Simulation summary

amorphous SiO2 with a surface OH density of 4.1 nm⁻², band of the O-H stretch of hydrogen-bonded OH bonded to Ru and Si (one mode per cell) at the reacting site before the step O-H* + O-Ru(C5H5)* → (O)2Ru* + CpH (earlier: RuCp2 binds at O-H and loses Cp as CpH), 1.5 nm² cell by DFT-PBEsol (remark: not checked against measurements; one small patch, and a learned potential made the glass; rough, from few k-points) -> IR band intensity per simulation cell (sum over both field directions parallel to the surface) 1100 km/mol